Calculated properties

* amorphous In-Ga oxide (In:Ga = 1:1), O atom (of those within 4 Å) whose 1s level changes most at interstitial H (charge -1): r²SCAN (remark: such values missed their lab check; a learned potential made the glass; some sites include a lasting rearrangement of the glass; most sites probably have a lower form) ¹⁷O C_Q magnitude (mean of 16 sites) 3.91 MHz, lower end of the range of ¹⁷O C_Q magnitudes across 16 sites 1.66 MHz, highest absolute value of C_Q(¹⁷O) across 16 sites 5.85 MHz, standard deviation (1σ) of the magnitude of the ¹⁷O quadrupolar coupling constant C_Q over 16 sites 1.31 MHz, 5-site mean of the magnitude of C_Q = eQV_zz/h for O-17 bound to 2 In and 1 Ga 4.21 MHz, 6-site mean of the magnitude of C_Q = eQV_zz/h for O-17 bound to 1 In and 2 Ga 4.87 MHz
* a-GaZnO (Ga:Zn = 5:1), O atom (of those within 4 Å) whose 1s level changes most at an O vacancy holding one H (charge -1; with two electrons trapped on metals): HSE06 on r²SCAN geometries (remark: such values missed their lab check; a learned potential made the glass; most sites are probably less stable than at charge +1) ¹⁷O C_Q magnitude (mean of 6 sites) 4.64 MHz, lower end of the range of ¹⁷O C_Q magnitudes across 6 sites 2.17 MHz, highest absolute value of C_Q(¹⁷O) across 6 sites 5.99 MHz, standard deviation (1σ) of the magnitude of the ¹⁷O quadrupolar coupling constant C_Q over 6 sites 1.38 MHz
* amorphous In-Zn oxide (In:Zn = 1:5), O atom (of those within 4 Å) whose 1s level changes most at an O vacancy holding one H (charge +1): HSE06 on r²SCAN geometries (remark: such values missed their lab check; a learned potential made the glass; some sites include a lasting rearrangement of the glass) ¹⁷O C_Q magnitude (mean of 6 sites) 3.28 MHz, lower end of the range of ¹⁷O C_Q magnitudes across 6 sites 1.32 MHz, highest absolute value of C_Q(¹⁷O) across 6 sites 5.28 MHz, standard deviation (1σ) of the magnitude of the ¹⁷O quadrupolar coupling constant C_Q over 6 sites 1.40 MHz
* amorphous In-Ga-Zn oxide (In:Ga:Zn = 1:3:6), O atom (of those within 4 Å) whose 1s level changes most at an O vacancy (charge +2): r²SCAN (remark: such values missed their lab check; a learned potential made the glass; some sites aren't minima in HSE06; some sites include a lasting rearrangement of the glass) size of the quadrupole coupling C_Q of ¹⁷O (mean over the 4 sites where it's bonded to 1 In, 1 Ga and 2 Zn) 2.74 MHz
* amorphous In2O3, hydroxyl's O at an O vacancy holding two H (charge +2): HSE06 on r²SCAN geometries (remark: such values missed their lab check; a learned potential made the glass) ¹⁷O C_Q magnitude (mean of 4 sites) 5.51 MHz, lower end of the range of ¹⁷O C_Q magnitudes across 4 sites 5.06 MHz, highest absolute value of C_Q(¹⁷O) across 4 sites 5.87 MHz, standard deviation (1σ) of the magnitude of the ¹⁷O quadrupolar coupling constant C_Q over 4 sites 0.38 MHz
* a-GaZnO (Ga:Zn = 1:1), hydroxyl's O at interstitial H (charge +1): r²SCAN (remark: such values missed their lab check; a learned potential made the glass; some sites include a lasting rearrangement of the glass) ¹⁷O C_Q magnitude (mean of 7 sites) 5.71 MHz, lower end of the range of ¹⁷O C_Q magnitudes across 7 sites 4.23 MHz, highest absolute value of C_Q(¹⁷O) across 7 sites 7.25 MHz, standard deviation (1σ) of the magnitude of the ¹⁷O quadrupolar coupling constant C_Q over 7 sites 1.05 MHz
* amorphous In-Ga-Zn oxide (In:Ga:Zn = 5:1:3), O atom (of those within 4 Å) whose 1s level changes most at an O vacancy (charge +2): r²SCAN (remark: such values missed their lab check; a learned potential made the glass; some sites aren't minima in HSE06; some sites include a lasting rearrangement of the glass) ¹⁷O C_Q magnitude (mean of 16 sites) 3.21 MHz, lower end of the range of ¹⁷O C_Q magnitudes across 16 sites 1.64 MHz, highest absolute value of C_Q(¹⁷O) across 16 sites 5.75 MHz, standard deviation (1σ) of the magnitude of the ¹⁷O quadrupolar coupling constant C_Q over 16 sites 1.48 MHz, 3-site mean of the magnitude of C_Q = eQV_zz/h for O-17 bound to 2 In and 2 Zn 2.31 MHz, 4-site mean of the magnitude of C_Q = eQV_zz/h for O-17 bound to 3 In and 1 Zn 2.18 MHz
* a-InZnO (In:Zn = 5:1), hydroxyl's O at interstitial H (charge -1; with two electrons trapped on metals): r²SCAN (remark: such values missed their lab check; a learned potential made the glass; most sites may ionize in a larger cell; most sites include a lasting rearrangement of the glass; most sites are probably less stable than at charge +1) ¹⁷O C_Q magnitude (mean of 8 sites) 4.49 MHz, lower end of the range of ¹⁷O C_Q magnitudes across 8 sites 1.96 MHz, highest absolute value of C_Q(¹⁷O) across 8 sites 6.64 MHz, standard deviation (1σ) of the magnitude of the ¹⁷O quadrupolar coupling constant C_Q over 8 sites 1.47 MHz
* reduced-density amorphous InGaZnO4 (ρ = 5.24 g cm⁻³), O atom (of those within 4 Å) whose 1s level changes most at an O vacancy (charge 0): HSE06 on r²SCAN geometries (remark: such values missed their lab check; a learned potential made the glass; some sites aren't minima in HSE06; some sites include a lasting rearrangement of the glass) ¹⁷O C_Q magnitude (mean of 32 sites) 4.22 MHz, lower end of the range of ¹⁷O C_Q magnitudes across 32 sites 1.13 MHz, highest absolute value of C_Q(¹⁷O) across 32 sites 6.33 MHz, standard deviation (1σ) of the magnitude of the ¹⁷O quadrupolar coupling constant C_Q over 32 sites 1.56 MHz, 4-site mean of the magnitude of C_Q = eQV_zz/h for O-17 bound to 1 Ga and 2 Zn 5.57 MHz, 3-site mean of the magnitude of C_Q = eQV_zz/h for O-17 bound to 1 Ga and 3 Zn 2.48 MHz
* a-InZnO (In:Zn = 2:1), hydroxyl's O at interstitial H (charge +1): HSE06 on r²SCAN geometries (remark: such values missed their lab check; a learned potential made the glass; some sites include a lasting rearrangement of the glass) ¹⁷O C_Q magnitude (mean of 8 sites) 4.97 MHz, lower end of the range of ¹⁷O C_Q magnitudes across 8 sites 3.54 MHz, highest absolute value of C_Q(¹⁷O) across 8 sites 5.80 MHz, standard deviation (1σ) of the magnitude of the ¹⁷O quadrupolar coupling constant C_Q over 8 sites 0.76 MHz
* amorphous Ga2O3, hydroxyl's O at interstitial H (charge +1): HSE06 on r²SCAN geometries (remark: such values missed their lab check; a learned potential made the glass; some sites include a lasting rearrangement of the glass) ¹⁷O C_Q magnitude (mean of 16 sites) 6.16 MHz, lower end of the range of ¹⁷O C_Q magnitudes across 16 sites 3.15 MHz, highest absolute value of C_Q(¹⁷O) across 16 sites 7.83 MHz, standard deviation (1σ) of the magnitude of the ¹⁷O quadrupolar coupling constant C_Q over 16 sites 1.12 MHz
* amorphous In-Ga-Zn oxide (In:Ga:Zn = 2:1:1), O atom (of those within 4 Å) whose 1s level changes most at an O vacancy (charge 0): LAK on r²SCAN geometries (remark: such values missed their lab check; a learned potential made the glass; some sites may ionize in a larger cell; some sites include a lasting rearrangement of the glass) 4-site mean of the magnitude of C_Q = eQV_zz/h for O-17 bound to 2 In and 1 Zn 4.19 MHz